Simulation summary

| Formula | Space group | System | Method | Remark | Result |
|---|---|---|---|---|---|
| Ba₃CaO₉Pt₂ | #164 | - | r²SCAN | metallic, and in good metals electrons carry most of the heat | B/G 1.95; P-wave velocity VP 5.41 km s⁻¹; sound velocity vT (shear mode) 2.98 km s⁻¹; Debye-averaged speed of sound 3.32 km s⁻¹; Debye temperature 409 K; κL,min 1.1 W m⁻¹ K⁻¹ |
| CaO₄Y₂ | #62 | - | r2SCAN shifted to the HSE06 gap | - | na(589 nm) 1.93; refractive index n along [010] at λ = 589 nm 1.97; refractive index for 589 nm light polarised parallel to the c-axis 1.94 |
| Sr2Ca6Au | Fm-3m | - | r²SCAN | - | saturation magnetic polarisation Js 0.017 T; spin polarization at the Fermi level -27 % |
| NSc₄SiSn | #63 | tin-119 Mössbauer spectra | r²SCAN | - | Sn isomer shift relative to CaSnO₃ or SnO₂ 1.77 mm/s; ΔEQ(Sn) 0.34 mm/s; electric field gradient Vzz at Sn -4.05 ×10²¹ V/m²; ηQ(Sn) 0.23 |
| Br₆GaNpRb₂ | #14 | - | r2SCAN+U | - | saturation magnetic polarisation Js 0.12 T |
| La₅Mg₆Sc | #65 | - | r²SCAN | - | saturation magnetic polarisation Js 0.005 T; spin polarization at the Fermi level 3 % |
| InMgSn₂ | #63 | tin-119 Mössbauer spectra | r²SCAN | - | Sn isomer shift relative to CaSnO₃ or SnO₂ 2.60 mm/s; ΔEQ(Sn) -0.75 mm/s; electric field gradient Vzz at Sn 8.70 ×10²¹ V/m²; ηQ(Sn) 0.48 |
| Cu₄Ge₂Mg | #166 | - | r²SCAN | - | electric field gradient Vzz at Mg -0.45 ×10²¹ V/m²; ηQ(Mg) 0.00; modulus of the magnesium nuclear quadrupole coupling e²Qq/h 2.15 MHz; highest ν_NQR(Mg) 0.646 MHz; electric field gradient Vzz at Ge -1.53 ×10²¹ V/m²; ηQ(Ge) 0.00 |